Computed values

At the r²SCAN-D4/SMD//B3LYP-D4 with no outer waters level, the complex formation step C₃H₄N₂ + [Ru(C₃H₄N₂)₂(H₂O)₄]³⁺ ⇌ [Ru(C₃H₄N₂)₃(H₂O)₃]³⁺ + H₂O in aqueous medium (ligand, in any protonation state: imidazole) (remark: the same calculation in ωB97M-V/SMD missed its lab check; the method's mean absolute error on like measurements is 10.1 log units) shows a log10 K_assoc at T = 25 °C of 10.7.
According to ωB97M-V/SMD//B3LYP-D4 with no outer waters, [Pt(C₃H₄N₂)(H₂O)₃]²⁺ + C₃H₄N₂ ⇌ [Pt(C₃H₄N₂)₂(H₂O)₂]²⁺ + H₂O in water (ligand, in any protonation state: pyrazole) (remark: this method missed its lab check; the method's mean absolute error on like measurements is 9.3 log units) has a log10 K_assoc at T = 25 °C of 12.5 and a standard Gibbs free energy of reaction at 25 °C of -71.3 kJ mol⁻¹.
According to r²SCAN-D4/SMD//B3LYP-D4 with 12 explicit outer waters, the complex-formation equilibrium Cu(H₂O)₄⁺ + C₇H₃NO₄²⁻ = Cu(C₇H₃NO₄)(H₂O)₂⁻ + 2 H₂O in aqueous medium (ligand, in any protonation state: dipicolinate) (remark: the same calculation in ωB97M-V/SMD missed its lab check; the method's mean absolute error on like measurements is 2.9 log units; a structure keeps a stray imaginary mode) has a log10 K_assoc at T = 25 °C of 11.8.
According to r²SCAN-D4/SMD//B3LYP-D4 with no outer waters, the aqueous equilibrium [Ga(NO3)2(H2O)4]⁺ + NO3⁻ ⇌ [Ga(NO3)3(H2O)3] + H2O (ligand, in any protonation state: nitrate) (remark: the same calculation in ωB97M-V/SMD missed its lab check; the method's mean absolute error on like measurements is 10.1 log units) has a log10 K_assoc at T = 25 °C of 2.0.
According to PBE0-D3(BJ)/SMD//B3LYP-D4 with 12 explicit outer waters, the aqueous equilibrium [Ir(H2O)6]³⁺ + SO4²⁻ ⇌ [Ir(SO4)(H2O)5]⁺ + H2O (ligand, in any protonation state: sulfate) (remark: the same calculation in ωB97M-V/SMD missed its lab check; the method's mean absolute error on like measurements is 3.3 log units) has a log10 K_assoc at T = 25 °C of 6.3.
At the ωB97M-V/SMD//B3LYP-D4 with 12 explicit outer waters level, the reaction [Ga(H₂O)₆]³⁺ + C₄H₁₃N₃ ⇌ [Ga(C₄H₁₃N₃)(H₂O)₃]³⁺ + 3 H₂O in aqueous solution (ligand, in any protonation state: diethylenetriamine) (remark: this method missed its lab check; the method's mean absolute error on like measurements is 2.5 log units) shows a log10 K_assoc at T = 25 °C of 16.0 and a standard Gibbs free energy of reaction at 25 °C of -91.4 kJ mol⁻¹.
According to ωB97M-V/C-PCM//B3LYP-D4 with no outer waters, the aqueous equilibrium [Fe(C3H2O4)(H2O)4] + C3H2O4²⁻ ⇌ [Fe(C3H2O4)2(H2O)2]²⁻ + 2 H2O (ligand, in any protonation state: malonate) (remark: the same calculation in ωB97M-V/SMD missed its lab check) has a log10 K_assoc at T = 25 °C of 14.2.
At the r²SCAN-D4/SMD//B3LYP-D4 with 12 explicit outer waters level, the reaction [Hg(C₂H₈N₂)(H₂O)₄]²⁺ + C₂H₈N₂ ⇌ [Hg(C₂H₈N₂)₂]²⁺ + 4 H₂O in aqueous solution (ligand, in any protonation state: ethylenediamine) (remark: the same calculation in ωB97M-V/SMD missed its lab check; the method's mean absolute error on like measurements is 2.9 log units; a structure keeps a stray imaginary mode) shows a log10 K_assoc at T = 25 °C of 11.1.
At the DLPNO-CCSD(T)/CBS//B3LYP-D4 plus ωB97M-V/SMD solvation with no outer waters level, Cd(C₂H₃O₂)(H₂O)₆+ + C₂H₃O₂- = Cd(C₂H₃O₂)₂(H₂O)₃ + 3 H₂O (in aqueous solution) (ligand, in any protonation state: acetate) (remark: the same calculation in ωB97M-V/SMD missed its lab check; the method's mean absolute error on like measurements is 9.5 log units) shows a log10 K_assoc at T = 25 °C of 11.3.
According to ωB97M-V/SMD//B3LYP-D4 with 12 explicit outer waters, Pb(C₂H₃O₂)(H₂O)₃+ + C₂H₃O₂- = Pb(C₂H₃O₂)₂(H₂O) + 2 H₂O (in aqueous solution) (ligand, in any protonation state: acetate) (remark: this method missed its lab check; the method's mean absolute error on like measurements is 2.5 log units) has a log10 K_assoc at T = 25 °C of 2.3 and a standard Gibbs free energy of reaction at 25 °C of -13.2 kJ mol⁻¹.
According to r²SCAN-D4/SMD//B3LYP-D4 with 12 explicit outer waters, the aqueous equilibrium [Ce(H2O)9]⁴⁺ + C10H12N2O8⁴⁻ ⇌ [Ce(C10H12N2O8)(H2O)2] + 7 H2O (ligand, in any protonation state: ethylenediaminetetraacetate) (remark: the same calculation in ωB97M-V/SMD missed its lab check; the method's mean absolute error on like measurements is 2.9 log units) has a log10 K_assoc at T = 25 °C of 50.9.
At the ωB97M-V/C-PCM//B3LYP-D4 with no outer waters level, the aqueous equilibrium [Ce(H2O)8]³⁺ + C2H3O3⁻ ⇌ [Ce(C2H3O3)(H2O)7]²⁺ + H2O (ligand, in any protonation state: glycolate) (remark: the same calculation in ωB97M-V/SMD missed its lab check) shows a log10 K_assoc at T = 25 °C of 10.3.